Crystal, System, Method, Remark, Reaction enthalpy at 298 K [kJ/mol]
gas-phase reaction AlH2(OSiMe3) → AlH + SiMe3(OH), -, ωB97M(2)//PBE0-D3(BJ), not checked against measurements, 272.0
the gas-phase reaction MoO2Br2 + SiF(OSiH3)3 → MoO2BrF + SiBr(OSiH3)3, second reactant: a molecular model of a fluoride; surface modeled: silica, r2SCAN-D4//ωB97X-D3(BJ), not checked against measurements, 63.3
gas-phase reaction Mo(N(CH3)2)4 → Mo(N(CH3)2)3 + N(CH3)2, -, rev-vdW-DF2//PBE0-D3(BJ), not checked against measurements, 312.4
the gas-phase reaction TiCp2Cl2 + SiH4 → TiCp2HCl + SiH3Cl, -, CCSD(T)//PBE0-D3(BJ), not checked against measurements, 33.3
the gas-phase oxidative addition IrCl3 + HCl → IrHCl4, -, PBE0-D3(BJ)//ωB97X-D3(BJ), the same calculation in ωB97M-V missed its lab check on transition metals' reaction enthalpies; strong spin-orbit coupling is left out, -40.4
vapor-phase oxidative addition (OA) step Rh(CH2CHCH2)(CO) + SiH2Cl2 → RhH(CH2CHCH2)(SiHCl2)(CO), -, r2SCAN-D4//ωB97X-D3(BJ), the same calculation in ωB97M-V missed its lab check on transition metals' reaction enthalpies; the bond is only partly broken in the product, -166.9
gas-phase reaction in which H2O adds oxidatively to the acetylacetonato complex Ir(acac)(CO) to produce IrH(acac)(OH)(CO), acac: acetylacetonate, PBE0-D3(BJ)//ωB97X-D3(BJ), the same calculation in ωB97M-V missed its lab check on transition metals' reaction enthalpies, -114.7
the gas-phase oxidative addition Co(CO)3 + SiH2Cl2 → CoH(SiHCl2)(CO)3, -, PW6B95-D3(BJ)//ωB97X-D3(BJ), the same calculation in ωB97M-V missed its lab check on transition metals' reaction enthalpies; the bond is only partly broken in the product, -52.4